Computed values

| crystal | space group | case | functional | remark | shortest V–V distance [angstrom] | shortest V–Al distance [angstrom] | shortest Al–Al distance [angstrom] |
|---|---|---|---|---|---|---|---|
| Al3V | I4/mmm | randomly placed Al vacancies, D022 structure, 6.2 per 100 lattice sites, or 8% of the Al sites, begun with parallel moments | GGA-PBEsol | a cell changed shape, which a film might not allow | 3.50 | 2.51 | 2.55 |